First-principles data

a-SiO₂ slab with 4.1 surface OH per nm², reaction O-[C4H12NSi]* + HfCp(NMe2)3 → O-Hf(C5H5)(NMe2)2* + [C4H12NSi]NMe2 (HfCp(NMe2)3 = (cyclopentadienyl)tris(dimethylamido)hafnium) at a full inhibitor layer of bis(dimethylamino)dimethylsilane (bound by SiMe2(NMe2)2 + H* → SiC4H12N* + C2H7N; 2.1 per nm²), 1.45 nm² cell, gas at 10 Pa; transition-state theory on rev-vdW-DF2//r²SCAN+rVV10 (remark: not checked against measurements; an unconfirmed saddle; one patch of a glass that a learned potential made; the slab has a lower form; with estimated vibrations); log10 of the forward rate constant from the adsorbed state (s⁻¹) at 250 °C: -14.7
amorphous Si₃N₄ film surface with NH₂ and NH site densities of 4.3 and 4.3 nm⁻², respectively, reaction N-H* + Mo(NtBu)2(NMe2)2 → N-Mo(NtBu)(NHtBu)(NMe2)2* (Mo(NtBu)2(NMe2)2 = bis(tert-butylimido)bis(dimethylamido)molybdenum), 2.33 nm² cell, gas at 10 Pa; transition-state theory on rev-vdW-DF2//r²SCAN+rVV10 (remark: this method missed its lab check on sticking probabilities; a lower path may exist; its edge-sharing tetrahedra may be unusually reactive; one patch of a glass that a learned potential made; the slab has a lower form; with estimated vibrations); log10 of the forward rate constant from the adsorbed state (s⁻¹) at 250 °C: -3.4